Computed values

Within MN12-SX, β-strontium cyanamide (R-3m) (under +1.8% shear between [11-20] and [0001]) is found to have a calculated band-gap energy of 3.6 eV. Within HSE12, Al3 Pt1 Rh1 Ru1 (Amm2) ((001) in-plane biaxial strain of -3%) is found to have a calculated band-gap energy of 0.0 eV. Within r²SCAN, Hg1 Mg2 Te6 Zn3 (P3m1) is found to have a calculated band-gap energy of 1.0 eV. Within vdW-DF2, 2H-SiC (P63mc) (-4.5% uniaxial strain along [0001], other dimensions held) is found to have a calculated band-gap energy of 2.6 eV. As measured, unstrained SiC (2H, P63mc) has a band gap of 3.3 eV (298 K, indirect, approximate).